DFT-LDA run on Re3S4Cl in P-1 finished: directionally averaged hole effective mass (harmonic mean) = 0.716 m_e
DFT (PBEsol) run on InGa4AlP6 in P1, neutral gallium monovacancy (site 3 of 4), 24-atom supercell, elemental reference states (remark: doubtful) finished: defect formation enthalpy ΔHf = 4.2 eV
DFT (PBEsol) run on MgGeP2 in I-42d, Al substituting for Ge, 1 in 8 finished: computed largest eigenvalue gap in the neighborhood of the Fermi level = 1.307 eV, computed energy of the lowest unoccupied state relative to the highest occupied state = 0.000 eV; vs measured: undoped MgGeP2 (sphalerite, F-43m): band gap 2.0 eV
r2SCAN+D3(BJ) run on HfTaSe4 in P-3m1, phosphorus substituting for selenium (next to 3 Hf), site fraction 1/16 finished: lattice parameter a = 3.604 Å, unit-cell parameter c = 12.33 Å, mean dopant–neighbour distance over the 3 closest atoms = 2.514 Å, volumetric strain based on volume per atom = -1.684 %
PET-OMat-S (machine-learned potential) run on Hg2SeTe in Pmc21 finished: average volume per atom = 34 Å^3/atom
DFT (PBE) run on In2AlPAs2 in Cm finished: bulk modulus B = 58 GPa
DFT (PBE) run on Ga3Al5As8 in P3m1, germanium substituting for gallium (site 2 of 3), site fraction 1/9 (remark: doubtful) finished: net spin magnetic moment per cell = 0.249 Bohr magnetons, maximum atom-resolved spin moment = 0.026 Bohr magnetons
DFT (PBEsol) run on Sn2SiGe3 in Cm, (010) surface, 6.3 Å film, hydrogen-capped finished: computed smallest valence-to-conduction band gap at the same k-point = 1.383 eV
DFT-LDA run on InGaSe2 in R3m finished: elastic modulus C44 = 12.17 GPa
DFT (PBEsol) run on La3YAl4O12 in Im-3m finished: computed band gap Eg = 3.3 eV
GW (G0W0@PBE) run on NaLiTaNbO6 in R3 finished: computed band gap Eg = 4.7 eV
DFT-LDA run on PdTe2 in Pa-3, (001) slab, 6.6 Å thick finished: CBM depth below vacuum = 5.0 eV
DFT (r2SCAN) run on ZrGe2SiO8 in Cmmm, (010) slab, 9.6 Å thick finished: average nearest-neighbour interatomic distance = 1.822 Å, separation of the film's two opposite outermost atomic planes = 8.862 Å, shortest nearest-neighbor distance = 1.681 Å
GLLB-SC run on Si2Se3S in C2 finished: directionally averaged hole effective mass (harmonic mean) = 1.179 m_e
HSE03 run on GaS in P63mc, P substituting for S (site 1 of 4), 1 in 24 finished: computed largest eigenvalue gap in the neighborhood of the Fermi level = 1.266 eV, computed energy of the lowest unoccupied state relative to the highest occupied state = 0.000 eV, maximum atom-resolved spin moment = 0.225 Bohr magnetons; vs measured: undoped GaS (phase not stated): band gap 2.53 eV (single crystal, 298 K, indirect)
DFT (PBE) run on In2AlP3 in P-3m1 finished: density of electronic states g(E) within roughly 0.2 eV on either side of the Fermi level = 0.480 states/eV per atom
PET-MAD-S 1.6 (machine-learned potential) run on Y2ScGaN4 in R3m, (11-20) slab, 8.2 Å thick finished: γ_surf = 2.1 J/m²
PET-OMat-S (machine-learned potential) run on LiCaSn in P-6m2, nickel substituting for lithium (3-fold site), site fraction 1/12 finished: substitution energy = 0.8 eV
DFT-LDA run on Al2AsSb in R3m finished: computed band gap Eg = 0.4 eV
DFT (r2SCAN) run on rock-salt ZrN in Fm-3m, (110) surface, 4.8 Å film finished: work function φ = 3.0 eV; vs measured: ZrN (Fm-3m): work function 3.9 eV
HSE06@PBE run on InGaO2 in R3m, free-standing 2D crystal, 2 layers thick finished: computed band gap Eg = 0.8 eV
DFT (r2SCAN) run on FeNiB2, (010)-oriented film, roughly 7 angstroms thick, using the ordered phase's crystallographic axes, outermost iron atoms replaced by cobalt finished: density of electronic states g(E) within roughly 0.2 eV on either side of the Fermi level = 0.442 states/eV per atom, spin polarization around the Fermi energy = -16.77 %, maximum atom-resolved spin moment = 1.481 Bohr magnetons
DFT-LDA run on MnS in Fm-3m, (001) slab, 14.9 Å thick (remark: not the ground state) finished: work function φ = 4.4 eV
DFT (PBEsol) run on Pt2IrNiSi4 in Pm finished: average volume per atom = 14 Å^3/atom
PBE+D3(BJ) run on Sn2S3Se in Cm, sheet, 2 layers (remark: doubtful) finished: electron effective mass = 0.38 m_e
DFT (PBEsol) run on ZrTaC2 in P4/mmm finished: mass per unit volume = 10.49 g/cc, average nearest-neighbour interatomic distance = 2.262 Å, mean Zr–neighbor distance (6 nearest neighbors) = 2.272 Å, mean Ta–neighbor distance (6 nearest neighbors) = 2.272 Å
DFT (r2SCAN) run on In3PAsSb in Imm2, (010) slab, 8.7 Å thick finished: IP = 4.9 eV
RPBE run on HfSnS4 in P21, (100) slab, 18.6 Å thick (remark: doubtful: it includes the strain energy of another functional's geometry) finished: γ_surf = 0.2 J/m²
EAM (force field) run on Pt3Pd2 in C2/m, (100) slab, 4.0 Å thick finished: γ_surf = 2.2 J/m²
PBE0@PBE run on BN, (10-10)-oriented film, thickness ≈ 9 Å, In substituted for the outermost B (remark: doubtful: the step to a band edge, which was taken from another method's bands, may not hold here) finished: IP = 5.1 eV
DFT (r2SCAN) run on AuCuSn8 in C222, (100) slab, 12.9 Å thick finished: computed band gap Eg = 0.0 eV
r2SCAN+D3(BJ) run on β-Ag2Te in P21/c, (001) surface, 7.7 Å film finished: CBM depth below vacuum = 3.9 eV